Simulation summary

ThCr2Si2-type LaCo2P2 (I4/mmm), spins alternating (100) planes by GGA-PBEsol → average volume per atom 15.5 Å³/atom
Hf5Zr2C7 (C2/m, No. 12) by MS2 → average DOS within approximately ±0.4 eV of the Fermi level 0.138 states/eV per atom
In3AlGaAs5 (Cm, No. 8) by MACE-MPA-0 (machine-learned potential) → E_form -0.30 eV atom⁻¹
rutile MoO2 by HSEsol → calculated band gap 0.00 eV